Y2IrCu (P4/mmm) by r²SCAN -> reflectance at 450 nm 41 %, reflectance at 550 nm 44 %, reflectance at 633 nm 50 %, reflectance at 650 nm 50 %
Rb3ZnSn4 (Pmmn) by r²SCAN -> number of electrons in occupied 5p states per Sn atom 3.0, E_F-referenced center of mass of the occupied Sn 5p partial DOS -2.60 eV
Y5Ru4Rh (P4/mmm) by r²SCAN -> nearest-neighbour Y–Ru distance 2.91 Å, nearest-neighbour Y–Rh distance 2.96 Å
Pb2YPaS6 (R3) by r2SCAN+rVV10 shifted to the HSE06 gap -> photon energy at which the direct absorption coefficient reaches 1 μm⁻¹ 2.93 eV, theoretical onset energy in excess of the band gap E_g 0.28 eV, photon energy at which the direct absorption coefficient reaches 10 μm⁻¹ 3.16 eV, α_dir(589 nm) 0.00 per μm, ideal solar cell efficiency for a 0.5 μm thick absorber with direct absorption only 4.9 %